Computed values

Compound & Symmetry & System & Functional & Remark & Result & measured \\
\hline
monoclinic LuOF & P2$_1$/c & - & DD-r²SCANH with spin-orbit coupling & - & calculated band gap 8.08 eV & - \\
rhombohedral Ca$_3$B$_2$O$_6$ & R$\bar{3}$c & - & r2SCAN meta-GGA & - & lattice thermal conductivity along a at 300 K by the Boltzmann equation in r2SCAN 2.12 W/(m K); lattice thermal conductivity along b at 300 K by the Boltzmann equation in r2SCAN 2.12 W/(m K); lattice thermal conductivity along c at 300 K by the Boltzmann equation in r2SCAN 1.98 W/(m K); free path beyond which half of the heat is carried at 300 K by the Boltzmann equation in r2SCAN 1.7 nm; mean lattice thermal conductivity with one isotope of each element at 300 K by the Boltzmann equation in r2SCAN 2.22 W/(m K); share of the heat-carrying phonons' scattering that is by four-phonon collisions at 300 K by the Boltzmann equation in r2SCAN 21.0 % & - \\
tetragonal Nd$_4$Na$_5$Ge$_4$O$_{16}$F & I$\bar{4}$ & - & r²SCAN+rVV10 & - & energy of formation -2.67 eV/atom & - \\
chalcopyrite GaAgTe$_2$ & - & temperature: 300 & HSE06 hybrid DFT & - & lattice thermal conductivity in its best direction at 300 K by the Boltzmann equation in HSE06 2.09 W/(m K); mean lattice thermal conductivity with one isotope of each element at 300 K by the Boltzmann equation in HSE06 2.10 W/(m K); share of the heat-carrying phonons' scattering that is by four-phonon collisions at 300 K by the Boltzmann equation in HSE06 21.5 %; free path beyond which half of the heat is carried at 300 K by the Boltzmann equation in HSE06 102.1 nm; lattice thermal conductivity along a at 300 K by the Boltzmann equation in HSE06 2.09 W/(m K); lattice thermal conductivity along b at 300 K by the Boltzmann equation in HSE06 2.09 W/(m K) & thermal conductivity = 1 W/(m K) (chalcopyrite, 300 K) \\
rhombohedral AlZnAsS & R3m & - & AMSET without the carriers' screening of phonons (r²SCAN's bands fitted to HSE06's, with spin-orbit coupling) & - & mobility of holes at 600 K by AMSET 25 cm²/(V s); peak power factor with holes at 600 K by AMSET 11.8 μW/(cm K²); Seebeck coefficient with 10¹⁹ holes per cm³ at 600 K by AMSET 346 μV/K; peak figure of merit with holes at 600 K for an assumed lattice 0.36; mobility of holes at 600 K by AMSET along the second-best axis 35 cm²/(V s); rate at which polar phonons scatter holes in the pure crystal at 600 K 114.7 per ps & - \\
orthorhombic Au$_3$K$_2$ & Immm & - & r2SCAN meta-GGA & - & density 8.24 g/cm³; energy above competing phases -32 meV/atom; cohesive energy 2.76 eV/atom; states at Fermi level 0.20 per eV per atom & - \\
tetragonal Tb$_5$Te$_4$ & I4/m & - & r²SCAN+rVV10 & - & energy of formation -1.29 eV/atom & - \\
rhombohedral AgAsS$_2$ & R$\bar{3}$ & - & r²SCAN+rVV10 & - & density 4.82 g/cm³; energy above competing phases -15 meV/atom; cohesive energy 3.27 eV/atom & density = 4.77 g/cm³ (trechmannite, synthetic, X-ray density) \\
tetragonal CuLaOTe & P4/nmm & - & HSE06 hybrid DFT & - & complexity factor of the holes in HSE06 1.2; hole mass in HSE06, in the lightest direction 0.35 mₑ; hole mass in HSE06, in the heaviest direction 1.99 mₑ; least vertical distance from the holes' band to the next, near its edge, in HSE06 0.31 eV; assured complexity factor of the holes in HSE06 1.2; assured density-of-states mass of the holes in HSE06 0.54 mₑ & - \\
PdCu4 & P42/m & (122) surface & r2SCAN meta-GGA & - & work function 4.84 eV & - \\
tetragonal Ga$_2$MgSiN$_4$ & I$\bar{4}$2m & - & r²SCAN with the gap of HSE06, with independent particles & - & highest principal refractive index at 532 nm 2.18 & - \\
Zn2GeS4 & I-42m & - & DD-r²SCANH with spin-orbit coupling & - & calculated band gap 4.10 eV & - \\
tetragonal AlZnBS$_4$ & I$\bar{4}$ & - & HSE06 hybrid DFT & - & calculated band gap 4.11 eV & - \\
pyrochlore Y$_2$Ge$_2$O$_7$ & - & - & Boltzmann equation in r²SCAN & - & share of the lattice thermal conductivity that is tunnelling between modes at 300 K by the Boltzmann equation in r2SCAN 7.49 %; ratio of the best direction's lattice thermal conductivity to the worst's at 300 K by the Boltzmann equation in r2SCAN 1.00; lattice thermal conductivity in its worst direction at 300 K by the Boltzmann equation in r2SCAN 7.80 W/(m K); mean width of the phonons, as a share of their frequency, at 300 K by the Boltzmann equation in r2SCAN 2.30 %; mean lattice thermal conductivity at 300 K by the Boltzmann equation in r2SCAN 7.80 W/(m K) & - \\
Bi6ZrO12 & R-3 & - & r²SCAN+rVV10 & the magnetic order is undecided & net moment 0.10 μB/atom & - \\
rhombohedral Lu$_4$Ca$_3$O$_9$ & R3 & - & HSE06 hybrid DFT & - & calculated least direct gap 5.38 eV & - \\
Zr4FeN2 & Cmcm & - & r2SCAN meta-GGA & - & largest atomic moment 1.82 μB; magnetisation 0.00 T; size of the spin polarisation at Fermi level 0.00 %; lead of parallel spins over the best other order -19 meV per magnetic atom & - \\
tetragonal In$_2$PuSb & P4/mmm & - & Meep, on r²SCAN & - & wire-grid extinction ratio at 365 nm 27.9 dB; wire-grid transmittance at 365 nm 68 % & - \\
α-V$_2$Zn$_2$O$_7$ & - & - & strained cells' levels (r²SCAN, without spin-orbit coupling) & - & electrons' deformation potential 0.6 eV & - \\
orthorhombic InZn$_2$PN$_4$ & Pmn2$_1$ & - & r2SCAN meta-GGA & - & electronic permittivity by r2SCAN 5.42 & - \\
trigonal Cu$_2$ThP$_2$ & P$\bar{3}$m1 & bands: hse06, direction: fastest, kelvin: 300, field: 100, length: 50, screening: 0.04 & ensemble Monte Carlo (on r²SCAN's valleys corrected by HSE06, with an input set by hand) & with an input chosen by hand & maximum drift velocity of electrons 1.24 10⁷ cm/s; field at which electrons reach 90% of their maximum velocity 26 kV/cm; fall of the electrons' velocity between the field of its maximum and twice that field 16 %; drift velocity of electrons at 100 kV/cm 0.98 10⁷ cm/s; mean energy of electrons at 100 kV/cm 0.258 eV; mean velocity of electrons over their first 50 nm at 100 kV/cm 1.45 10⁷ cm/s & - \\
tetragonal ordered Mg$_{0.5}$Cd$_{0.5}$Te & P$\bar{4}$m2 & - & HSE06 hybrid DFT & - & calculated least direct gap 2.31 eV & - \\
Li5Ni5Sn2O12 & C2 & - & derived from displacements and Berry phases for the dielectric response (r²SCAN+U) & - & mean frequency of the polar vibrations 297 cm⁻¹ & - \\
hexagonal SnY$_3$N$_2$ & P6$_3$/mmc & - & r2SCAN meta-GGA & - & density 6.13 g/cm³; energy above competing phases 51 meV/atom; cohesive energy 5.74 eV/atom; states at Fermi level 0.20 per eV per atom & - \\
orthorhombic Y$_4$BS$_3$ & Cmmm & - & Meep, on r²SCAN & - & wire-grid extinction ratio at 365 nm 10.5 dB; wire-grid transmittance at 365 nm 71 % & - \\
monoclinic Cu$_2$GeSeS$_2$ & Cc & - & a fit to the RPA's screening (on r²SCAN's bands) & - & inverse range of the screening 1.25 Å⁻¹ & - \\
Cu2Al2Se3S & C2 & - & HSE06 hybrid DFT & - & volume 21.1 Å³/atom & - \\
orthorhombic MgTeO$_4$ & Pbcn & - & r2SCAN meta-GGA & - & energy of formation -1.77 eV/atom & - \\
CaCu5-type Cu$_5$Y & - & (20$\bar{2}$1) surface plane & r2SCAN meta-GGA & - & work function 3.81 eV & - \\
BaGa(BO3)F2 & P63/m & - & r2SCAN meta-GGA & - & bulk modulus 78 GPa & - \\
hexagonal PtTh$_2$As$_2$ & P6$_3$/mmc & - & r²SCAN, from the optical spectrum & - & plasma energy of the free electrons 1.97 eV & - \\
tetragonal S$_4$N$_2$ & P4$_2$nm & - & HSE06 hybrid DFT & - & complexity factor of the holes in HSE06 1.6; hole mass in HSE06, in the lightest direction 7.77 mₑ; hole mass in HSE06, in the heaviest direction 16.21 mₑ; least vertical distance from the holes' band to the next, near its edge, in HSE06 0.00 eV; assured complexity factor of the holes in HSE06 1.6; assured density-of-states mass of the holes in HSE06 11.66 mₑ & - \\